| compound | space group | case | method | remark | result |
|---|---|---|---|---|---|
| B3P2Sb | Imm2, #44 | - | r2SCAN | - | arithmetic mean of the Voigt and Reuss shear moduli 137.9 GPa; polycrystalline Young's modulus (Hill) 313.6 GPa; polycrystalline Poisson's ratio ν (Hill average) 0.137; HV (empirical estimate) 20.83 GPa; aggregate compressional wave velocity VP 8.608 km s⁻¹ |
| ordered PbSe0.6Te0.4 | Immm, #71 | at 2 GPa | GFN1-xTB (tight binding) | - | lowest Γ-point phonon frequency excluding acoustic modes (imaginary reported as negative) -63.49 cm-1 |
| Ga2AlBP4 | R3m | - | r2SCAN+D3(BJ) | - | calculated Eg 1.14 eV |
| MgIn2SnAs4 | I-42m | +1.5% biaxial strain in the (001) plane | evGW0@r2SCAN | - | calculated Eg 0.76 eV |
| Hf-Ti-Mo-Ni compound HfTiMoNi | P4mm, #99 | - | RPA@r2SCAN | - | formation energy from the elements -0.22 eV/atom |
| Sc-Au-Zn-Al compound ScAuZnAl | F-43m, #216 | - | PBEsol | without LO-TO splitting | highest phonon wavenumber at q = 0 (without LO–TO splitting) 239 cm-1 |
| K3HfZr2Te6 | Cm | - | r2SCAN | - | density ρ 5.461 g/cc; ⟨dNN⟩ 3.057 angstrom; a-axis lattice constant 7.191 angstrom; b lattice parameter 12.45 angstrom; c-axis lattice parameter 8.779 angstrom; β (conventional cell) 105.8 degrees |
| La2Ag2SiZn | P3m1 | on the lattice of La2Ag2SiSn | HSE06 | - | calculated Eg 0.00 eV |
| Cd2YSbO6 | R3, #146 | - | QSGW | - | calculated lowest direct bandgap 4.564 eV |
| SnGe3Si8 | P3m1, #156 | - | PET-OMAD-S (machine-learned potential) | - | B0 75 GPa |
| Mg-Sc-Ta compound MgScTa | P3m1, #156 | - | r2SCAN | - | lowest Γ-point phonon frequency excluding acoustic modes (imaginary reported as negative) 111.8 cm-1; ρph(300 K) in the ab plane 40.20 μΩ·cm; ρc (phonon-limited, 300 K) 137.0 μΩ·cm; electron MFP at 300 K 6.425 nm |
| Ti3MoC3N | R3m, #160 | - | PET-OMat-S (machine-learned potential) | - | elastic stiffness coefficient c44 187.4 GPa; polycrystalline Poisson's ratio ν (Hill average) 0.232; aggregate compressional wave velocity VP 9.194 km s⁻¹; speed of sound (shear waves, polycrystal) 5.428 km s⁻¹; θD^el 828.6 K |
| Mg4AuAl | I422 | - | r2SCAN | doubtful: the k-mesh, or the interpolation on it, may be too coarse | a-axis lattice constant 6.754 angstrom; c-axis lattice parameter 5.314 angstrom |
| Hf2ZnGa3 | R-3m | - | r2SCAN | - | ρph(300 K) in the ab plane 19.05 μΩ·cm; ρc (phonon-limited, 300 K) 22.64 μΩ·cm; λ 0.162; electron MFP at 300 K 11.07 nm |
| CdMg4SSe4 | Imm2, #44 | - | r2SCAN0 | - | calculated Eg 4.10 eV |
| Mg-Sc-Zn-Ni compound MgScZnNi | F-43m, #216 | - | PBEsol | - | lowest Γ-point phonon frequency excluding acoustic modes (imaginary reported as negative) 100.3 cm-1; λ 0.367; electron MFP at 300 K 6.354 nm |
| Pb2Ge2SeTe3 | R-3m | - | LDA | - | volume 27.4 A^3/atom |
| RbNaBr2 | R-3m | - | r2SCAN0+SOC | - | calculated lowest direct bandgap 6.190 eV |
| NiGeSb | R-3m | - | LDA | - | DOS within ~0.2 eV of EF 0.333 states/eV per atom |
| Al4P2AsSb | P3m1, #156 | - | LDA | - | volume 22.8 A^3/atom |
| Ba2NI | R-3m, #166 | - | SG4 | - | θD^el 187.6 K |
| Al-Ag-Cu compound AlAgCu4 | F-43m, #216 | - | PBEsol | - | B0 140 GPa |
| Cs2KRbCa4Sb4 | I4mm, #107 | - | r2SCAN | - | formation energy from the elements -1.01 eV/atom |
| Cr-Mn-Ga compound CrMn2Ga | Fm-3m, #225 | -1.2% biaxial strain in the (001) plane | PBEsol | doubtful | lowest Γ-point phonon frequency excluding acoustic modes (imaginary reported as negative) 127.0 cm-1 |